Computed values

triclinic C13H17Br2N5O2Pt (space group No. 2), at the lattice parameters of C13H17Cl2N5O2Pt / rVV10 / theoretical E_gap 1.4 eV
monoclinic Y4SnSbS2 (space group No. 10), biaxial ε∥ = -1.6%, (010) plane / optPBE-vdW / theoretical E_gap 0.0 eV
trigonal VMoS3Se (space group No. 156) / r2SCAN+D3(BJ) / theoretical E_gap 0.0 eV
MnB (space group I41/amd) / HSE06 hybrid DFT / theoretical E_gap 0.0 eV [experiment: MnB (Pnma): band gap = 0 eV (a metal, no gap)]
trigonal Nb2MoReSe8 (space group No. 156), at the lattice parameters of Nb2MoReS8 / HSE06 hybrid DFT / theoretical E_gap 0.0 eV
orthorhombic AgAlTe2 (space group No. 43) / OFR2 / theoretical E_gap 1.3 eV [experiment: AgAlTe2 (chalcopyrite, I-42d): band gap = 2.35 eV]
Ca2NbO3 (space group Immm), on the lattice of Ca2VO3 / DFT-LDA (remark: doubtful: a missing or small moment may come from starting with too little spin, or none) / theoretical E_gap 0.0 eV
hexagonal CsPbCO3H (space group No. 187), pressurized to 4.5 GPa / HSE06@PBE / theoretical E_gap 1.6 eV
orthorhombic HfFe2O (space group No. 65), magnetic moments in a 120° spiral / AM05 / theoretical E_gap 0.0 eV
LaY2Co2B2O3 (space group I4/mmm), -0.5% biaxial strain in the (001) plane / r2SCAN meta-GGA / theoretical E_gap 0.0 eV
tetragonal Pb2Hg2SeTe3 (space group No. 115) / HSE06 hybrid DFT / theoretical E_gap 1.0 eV
trigonal Pb3Hg5S8 (space group No. 156) / HSE06 hybrid DFT / theoretical E_gap 0.9 eV
cubic Zn4C (space group No. 221) / HSE06 hybrid DFT / theoretical E_gap 0.0 eV
rhombohedral Ge3Si6C (space group No. 160), biaxial ε∥ = +2%, (0001) plane / DFT (PBEsol) / theoretical E_gap 0.0 eV
RuPdGe2Si2 (space group R-3m) / WC / theoretical E_gap 0.0 eV
rhombohedral HgPb4SSe4 (space group No. 160) / M05-2X / theoretical E_gap 3.5 eV